Simulation summary

* monoclinic ZrO₂, Nb–vacancy defect pair (Nb_Zr–V_O), charge -2, spin 1/2, on the O site with 4 Zr at a mean 2.21 Å, about C1 symmetry, nucleus: Zr with 6 O at 2.02 to 2.35 Å, 3.13 Å from the atom with the most spin: r²SCAN on HSE06 geometries (remark: hardly checked against measurements for such a metal; the isotropic part lacks core polarization; in a test radical the isotropic part was over 25% off the all-electron value) axial hyperfine parameter b of ⁹¹Zr (defined by A∥ = a + 2b) -0.95 MHz
* reaction Ti(N(CH3)2)3Cp(g) + 2 H2(g) + 2 SiH4(g) → TiSi2(s) + 3 HCN(g) + 8 CH4(g): CCSD(T) with measured sublimation enthalpies and rev-vdW-DF2's formation energy of the solid ΔH_298K for the reaction -2.78 eV
* amorphous In-Ga oxide (In:Ga = 1:5), O atom (neighbours Ga at 1.85 Å (which has 4 O), Ga at 1.96 Å (4 O), Ga at 1.97 Å (4 O); 1.74 Å from the defect) at an O vacancy with one H 3.0 Å away (charge 0; as H on metal; the missing O was bonded to 3 Ga; the metals nearest to the vacant site are Ga at 1.6 Å, Ga at 1.8 Å, Ga at 2.2 Å, Ga at 3.5 Å and Ga at 3.5 Å): HSE06 on r²SCAN geometries (remark: a learned potential made the glass; this form is never the stable one in HSE06) local s spin magnetization inside the PAW sphere 0.012 electrons, p-projected spin density integrated over the atomic PAW sphere 0.054 electrons
* w-ZnO:Ca with Ca at 25% of cation sites, (0001)-oriented film at +2% biaxial strain, single Zn₃₆Ca₁₂O₄₈ special quasirandom structure, monodomain: DFT-r2SCAN (remark: not checked against measurements) elastic stiffness C11 169 GPa, elastic stiffness C12 107 GPa, elastic stiffness C13 93 GPa, elastic stiffness C33 126 GPa, elastic stiffness C44 42 GPa
* bare InAs(110) facet, reaction NH3 → NH2* + H* (dissociative adsorption), in-plane supercell area 1.57 nm²: transition-state theory on RPBE//r²SCAN+rVV10 (remark: r2SCAN+rVV10 missed its lab check on barriers) log10 of the surface reaction rate constant in s⁻¹, starting from the adsorbed state, at 400 °C -0.5
* amorphous Na2Si2O5, one triplet O2 molecule, at one cell's lowest site, centred 2.54 Å from the nearest atom of the undisturbed glass, closest contact O to Na 2.42 Å: r²SCAN on r²SCAN+rVV10 geometries (remark: not checked against measurements; a learned potential made the glass; the search can miss sites where the gas takes an electron or reacts) dissolution energy (referenced to the free gas, negative if favorable) 0.12 eV
* diamond cubic Si (space group Fd-3m), Zn on Si's site next to interstitial Li, charge 0, spin 1/2, about C1 symmetry, nucleus: Si with 3 Si at 2.33 to 2.37 Å, 1 Zn at 2.50 Å and 1 Li at 2.68 Å, with the most spin: PBEsol on HSE06 geometries (remark: probably depends on the cell's size; the isotropic part lacks core polarization) isotropic ²⁹Si hyperfine parameter A_iso -42.9 MHz, axial component b of the ²⁹Si hyperfine tensor (A∥ = a + 2b) -14.7 MHz
* Re (space group #194), substrate-free layer, 1.19 nm thick, parallel to the (101̄0) plane, atomic layers: 10, termination: Re (both surfaces), as-cut outer layer spacing: 0.80 Å: PBEsol + non-self-consistent spin-orbit coupling on rescaled r²SCAN geometries electronic density of states at the Fermi energy, N(EF) 0.871 states/(eV atom)
* alpha-Al₂O₃ (space group #167), Ca–Hf defect pair (Ca_Al–Hf_Al), charge +1, spin 1/2, about C1 symmetry, nucleus: O with 4 Al at 1.87 to 2.18 Å and 1 O at 2.12 Å, with the most spin: r²SCAN on HSE06 geometries ¹⁷O quadrupolar coupling constant CQ -7.18 MHz, local spin population from Voronoi analysis 0.441 electrons
* beta-Ga₂O₃ (space group #12), Ca–vacancy defect pair (Ca_Ga–V_Ga), Ga sites with 4 O ligands, mean bond length 1.84 Å, and 6 O ligands, mean bond length 2.00 Å, net spin moment 2 μB when the charge is 0 and 1 μB when it is -1: r²SCAN + one-dimensional multiphonon theory with HSE06 coupling (remark: the same atoms are lower as another defect; the spin is unsure; from an extrapolated curve; such values missed their lab check badly, and real capture can be far faster) direct MPE electron capture cross section at 300 K (initial charge 0) 1.3e-20 cm²
* pristine (110) facet of Ta, ordered monolayer of the phosphonic acid C18H39O3P (R-PO(OH)2 → RPO3* + H2, R = octadecyl), packing density 5.21 molecules/nm², 2 per supercell: r²SCAN+rVV10 on rev-vdW-DF2 geometries (remark: this kind of calculation missed its lab check; such changes were mostly too negative) overlayer-induced change in work function ΔW -3.16 eV
* Al(CH₃)₃ adsorbed on RuAl(110) exposing both Al and Ru atoms: r²SCAN+rVV10//rev-vdW-DF2 (remark: the same calculation in rev-vdW-DF2 missed its lab check on binding energies; the slab's lower magnetic state isn't used) harmonic Gibbs free energy of adsorption at 10 Pa and 200 °C -0.75 eV, harmonic Gibbs free energy of adsorption at 10 Pa and 300 °C -0.47 eV, harmonic Gibbs free energy of adsorption at 10 Pa and 400 °C -0.19 eV
* reaction Al(iPr-amd)(C₂H₅)* → Al(C₂H₅)* + iPr-amd* on Al-terminated NiAl(100), iPr-amd: N,N'-diisopropylacetamidinate: rev-vdW-DF2 (remark: this method missed its lab check; DFT didn't follow the whole path) activation energy (Ea) relative to the adsorbed reactant state 0.92 eV
* OH/H-terminated Ge(100)-(2×1) (one of each per dimer, all OH on the same side of the dimer row), band of the antisymmetric Hf-N stretch of N bonded to two C and Hf (mixed with the rock of CH3 bonded to N; symmetric N-C stretch of CH3 bonded to N; one mode per cell) at the reacting site after the step O-H* + Hf(NMe2)4 → O-Hf(NMe2)3* + HNMe2, 1.3 nm² per periodic cell: DFT-PBEsol (remark: another conformer than in r2SCAN+rVV10; the product may have lower forms) mean bond distance of the stretching bonds 2.019 Å
* the reaction Rh(MeCp)(chd)* → Rh(MeCp)* + chd* on Rh(211) precovered with 7.3 CO per nm², 1.78 nm² cell, chd: 1,3-cyclohexadiene: optB88-vdW//rev-vdW-DF2 (remark: the same calculation in rev-vdW-DF2 missed its lab check on clean surfaces' barriers; the saddle has no imaginary mode on a rigid slab; the layer rearranges into a higher form than its reference, and a lower one may exist; the saddle is mainly another motion than the bond's breaking; the clean surface's value is doubtful; it binds differently on the clean surface) transition-state energy relative to that on the clean surface, both referenced to the gas phase 2.10 eV
* VSi₂ (space group #180), substrate-free layer, 0.74 nm thick, parallel to the (101̄1) plane, 16-layer slab, Si-terminated on both sides, outermost Si–Si interlayer spacing 0.60 Å before relaxation: RPBE on rescaled r²SCAN geometries (remark: this method missed its lab check on elements' work functions) WF 4.89 eV